SG4 predicts that a La dopant on a Ca site in IrMg$_3$Ca$_2$ [P6$_3$/mmc] (1 in 12) has an energy of substitution of -0.21 eV.
SOGGA gives Ti substituting for Mo in CsMo3S3 [P63/m] (1 in 12) an energy of substitution of -0.51 eV.
DFT-r2SCAN gives Cl substituting for S in TiCu3S4 [P-43m] (1 in 16) an energy of substitution of -0.92 eV.
SOGGA predicts that Rb substituting for K (site 2 of 2) in K2LaYO4 [P2/m] (1 in 8) has an energy of substitution of 0.26 eV.
DFT-r2SCAN predicts that a Ta dopant on a W site in AlWO$_4$ [Cmmm] (1 in 4) (remark: doubtful: the cell's symmetry or starting geometry may have kept it from a lower structure) has an energy of substitution of -2.88 eV.
DFT-r2SCAN predicts that Si substituting for Ge in Pd6Ge2As [P31m] (1 in 12) has an energy of substitution of -0.37 eV.
DFT (LDA) gives a S dopant on a C site in ZnV$_4$GeC$_2$ [P$\bar{6}$m2] (1 in 8) (remark: doubtful: it includes the strain energy of another functional's geometry) an energy of substitution of 0.69 eV.
DFT-r2SCAN predicts that an O dopant on a S site in KCs$_3$S$_2$ [P$\bar{4}$m2] (1 in 8) has an energy of substitution of 0.66 eV.
DFT (LDA) gives an Al dopant on a Hg site (next to 1 S and 3 Se) in Hg$_2$Cd$_4$S$_5$Se [P3m1] (1 in 6) an energy of substitution of -1.29 eV.
PBEsol+D3 gives an In dopant on a Hg site in HgAg$_2$GeS$_3$Se [Cm] (1 in 4) (remark: doubtful: it includes the strain energy of another functional's geometry) an energy of substitution of -0.37 eV.
PET-OMAD-S (machine-learned potential) predicts that a Ti dopant on a Hf site in IrHfCa [P4/nmm] (1 in 8) has an energy of substitution of 0.29 eV.
SevenNet-0 (machine-learned potential) predicts that Cd substituting for In (next to 10 In and 2 Y) in YIn7 [Fm-3m] (1 in 28) has an energy of substitution of 0.06 eV.
DFT (LDA) predicts that a Sn dopant on a Bi site in BiGaRbH [P3m1] (1 in 9) (remark: doubtful: it includes the strain energy of another functional's geometry) has an energy of substitution of 0.70 eV.
DFT-HSE06 predicts that Ge substituting for P (site 5 of 6) in InGa4BP6 [P3m1] (1 in 24) (remark: doubtful: it includes the strain energy of another functional's geometry) has an energy of substitution of 2.09 eV.
BEEF-vdW predicts that a Te dopant on an I site in BaH$_4$O$_2$I$_2$ [C2/c] (1 in 8) (remark: doubtful: it includes the strain energy of another functional's geometry) has an energy of substitution of 2.33 eV.
DFT-r2SCAN predicts that Co substituting for Mg (4-fold site) in Mg9Si5 [P63/m] (1 in 18) has an energy of substitution of 1.21 eV.
DFT-PBEsol predicts that an In dopant on an Au site in AuZr [P4/nmm] (1 in 16) has an energy of substitution of 0.85 eV.
DFT-r2SCAN predicts that a substitutional Pd impurity (11-fold site) in omega-phase Ti (1 in 36) has an energy of substitution of -0.49 eV.
N12 gives a Cl dopant on a Se site (14-fold site) in La$_4$N$_2$Se$_3$ [C2/c] (1 in 12) (remark: doubtful: it includes the strain energy of another functional's geometry) an energy of substitution of -0.09 eV.
DFT-PBEsol gives Cl substituting for I in Rb3OI [Pm-3m] (1 in 7) an energy of substitution of -0.33 eV.
DFT-HSE06 gives a Zr dopant on a Hf site in Ti$_5$HfC$_3$ [C2/m] (1 in 4) (remark: doubtful: it includes the strain energy of another functional's geometry) an energy of substitution of 0.12 eV.
SevenNet-l3i5 (machine-learned potential) predicts that a N dopant on a B site in Rh$_2$ThB$_2$C [I4/mmm] (1 in 10) has an energy of substitution of 1.63 eV.
r²SCAN+SOC predicts that Mg substituting for Sb in LiCu2SbSe4 [I-42m] (1 in 4) (remark: doubtful: it includes the strain energy of another functional's geometry) has an energy of substitution of -1.02 eV.
DFT-PBEsol gives a Ru dopant on a Rh site in RhBO$_3$ [R$\bar{3}$c] (1 in 8) an energy of substitution of 0.08 eV.